Se_S (site 1 of 6) in NbWMoS6 [P3m1] (on 1 of 24 sublattice sites) was studied in rVV10, where its density of states within about 0.4 eV of the Fermi energy equals 0.267 states/eV per atom.
Within DFT-PBEsol, ordered Si0.5Ge0.5O2 [C2] (remark: doubtful) is found to have a directional harmonic mean hole mass ⟨1/m_h*⟩⁻¹ of 3.865 m_e.
Neutral V_Ti (next to 8 Mo and 6 Ti) in TiMo [Pmmn] (32-site supercell, μ_Ti at the Ti-rich limit) was studied in DFT-r2SCAN, where its defect formation energy equals 4.06 eV.
Within DFT-r2SCAN, a (0 0 1) slab of BeP2 (beryllium diphosphide) [P2_1/c] (t_film = 6.9 Å) is found to have an electron affinity χ of 3.71 eV.
La5YBi2Te4 [C2] was studied in HISS, where its density of states within about 0.4 eV of the Fermi energy equals 0.436 states/eV per atom and its excess enthalpy over a mechanical mixture of Immm Y3BiTe2 and Immm La3BiTe2 equals 4.325 meV/atom.
Within DFT-PBEsol, a (10-10) slab of Sc3NiGa3Ge2 [P-62m] (t_film = 5.7 Å) is found to have a surface energy per unit area of 1.25 J/m2.
A (11-20) slab of 2H-aluminium phosphide (t_film = 11.6 Å) was studied in DFT (LDA), where its valence band maximum below the vacuum level equals 5.90 eV.
Ti2VAu [P4/mmm] was studied in DFT-HSE06, where its density of states within about 0.4 eV of the Fermi energy equals 0.797 states/eV per atom.
Within DFT-HSE06, Sb_Si in Mg2SnSiN4 [I-4] ((001)-oriented, in-plane biaxial strain of -1.5%, 1 of 4 sites doped) is found to have a calculated widest DOS gap near the Fermi level E_F of 2.770 eV and a calculated gap between the highest occupied and lowest unoccupied levels of 0.000 eV.
Within DFT (LDA), a (1 0 0) slab of Mg5Zn4 [I4/mmm] (t_film = 4.4 Å) is found to have a density of states within about 0.2 eV of the Fermi energy of 0.470 states/eV per atom.
The (010) surface of CdZnO2 [Pna21] (6.9 Å film) was studied in HSEsol, where its calculated direct band gap equals 2.239 eV.
Neutral Te_Bi in MgBi2Te4 [R-3m] (simulation box of 28 atoms) was studied in HSE06+D3(BJ), where its calculated widest DOS gap near the Fermi level E_F equals 0.294 eV and its calculated gap between the highest occupied and lowest unoccupied levels equals 0.000 eV.
Cd_Hg in NiHgF6 [R-3] (on 1 of 4 sublattice sites) was studied in DFT-HSE06 (remark: doubtful: it includes the strain energy of another functional's geometry), where its energy of substitution equals -2.46 eV.
Within MACE-MPA-0 (machine-learned potential), Sr8BiSb2AsBr4 [Pm] is found to have a Hill shear modulus of 11.28 GPa, a Young's modulus (Voigt–Reuss–Hill average) of 28.45 GPa, a highest Γ-point phonon frequency of the simulation cell of 160.4 1/cm, an excess enthalpy over a mechanical mixture of P21/m Sr4SbAsBr2 and P21/m Sr4BiSbBr2 of 4.394 meV/atom, a Poisson's ratio ν_H in the Hill approximation of 0.261 and an isotropic aggregate V_P of 2.846 km/s.
Neutral Ca_Sn in Ca4SnP [P4/mmm] (simulation box of 24 atoms) was studied in DFT-r2SCAN, where its average outward displacement of the defect's nearest neighbors equals 0.220 Å and its displacement d_max of the most displaced host atom equals 0.224 Å.
A (0 1 0) slab of IrSiTe [P2_1/c] (t_film = 12.5 Å) was studied in DFT-PBEsol, where its valence band maximum below the vacuum level equals 5.00 eV.